Simulation summary

We ran DD-RSH-CAM on Be5 N2 O2 (P63/mmc, hexagonal) and found that its calculated lowest direct band-to-band transition energy minus band gap in DD-RSH-CAM is 0.54 eV.